Computed values

Task: estimate the BEEF-vdW result for kesterite SnZnAgCuS4.
Answer: ω_max(Γ) of the simulation cell 310.3 1/cm